First-principles data

[B3LYP-D4/C-PCM with no outer waters] aqueous [Hg(C2H8N2)(H2O)3]²⁺, distorted square pyramidal, singlet, ligand bound by 2 amine N; ligand, in any protonation state: ethylenediamine: Hg–N(amine) bond length = 2.304 angstrom, d_min(Hg–OH2) = 2.264 angstrom, greatest mercury–oxygen bond length to an aqua ligand = 2.584 angstrom
[B3LYP-D4/C-PCM with no outer waters] aqueous [Hg(C2H7NO)(H2O)3]²⁺ ion, roughly trigonal bipyramidal, singlet, ligand bound by 1 alcohol OH and 1 amine N, protonated at coordinated alcohol O; ligand, in any protonation state: ethanolamine: Hg–N(amine) bond length = 2.168 angstrom, bond length from Hg to the ligand's alcohol OH = 2.738 Å, d_min(Hg–OH2) = 2.309 angstrom, greatest mercury–oxygen bond length to an aqua ligand = 2.450 angstrom